Simulation summary

Compound & Space group & Case & Method & Remark & net spin magnetization integrated over the cell [Bohr magnetons] & Largest on-site spin moment [Bohr magnetons] \\
\hline
MoS2 & - & neutral Mo-on-S antisite in a sheet, 36-atom cell & r²SCAN & - & 2 & 2.015 \\
orthorhombic ordered Sn₀.₇₅Ge₀.₂₅O₂ & #71 & gallium substitutional on tin (site 2 of 2), 1 in 6 & r2SCAN+D3(BJ) & doubtful & 0.167 & 0.037 \\